Simulation summary

formula & symmetry & functional & result \\
\hline
TaWMo & P3m1 & r2SCAN meta-GGA & DOS at the Fermi level 0.43 per eV per atom \\
BaSnF6 & Cmme & r2SCAN meta-GGA & theoretical VBM–CBM gap 5.54 eV \\
monoclinic SnCrCsSe$_4$ & No. 6 & r2SCAN+rVV10 & effective mass of holes in the b direction 0.63 m_e; hole eff. mass (a direction) 0.77 m_e \\
Y10Sn4C3 & I4/mmm & r2SCAN meta-GGA & total DOS at the Fermi energy calculated with SOC 0.37 per eV per atom \\